First-principles data

crystal; case; method; remark; quadrupole coupling C_Q of ¹⁷O [MHz]; field-gradient asymmetry η
amorphous InGaZnO4 of low density (5.24 g/cm³); "O atom (bonded to 1 In, 1 Ga and 1 Zn; 3.12 Å from the defect) at an O vacancy holding one H (charge +1; as H on metal; the missing O was bonded to 2 Ga and 1 Zn; nearest metals Ga at 1.8 Å, Ga at 1.9 Å, Zn at 2.6 Å, Zn at 3.0 Å and Zn at 3.2 Å)"; r²SCAN; "such values missed their lab check; a learned potential made the glass"; 5.22; 0.16